{"formula": "amorphous Ga-Zn-O with Ga:Zn = 2:1", "case": "O atom (bonded to 2 Ga; 2.21 Å from the defect) at an O vacancy (charge +2; the missing O was bonded to 2 Ga and 1 Zn; nearest metals Zn at 2.2 Å, Ga at 2.7 Å, Ga at 3.3 Å, Ga at 3.5 Å and Zn at 3.5 Å)", "xc": "LAK on r2SCAN geometries", "remark": "such values missed their lab check; a learned potential made the glass", "¹⁷O quadrupole coupling constant (C_Q) [MHz]": 4.35}
{"formula": "sapphire (alumina)", "case": "Al-site Rh, charge +2, spin 1, about C1 symmetry, nucleus: O with 1 Rh at 1.84 Å and 3 Al at 1.93 to 2.11 Å, 1.84 Å from the atom with the most spin", "xc": "HSE06", "p contribution to the site's PAW-sphere spin magnetisation [electrons]": 0.258}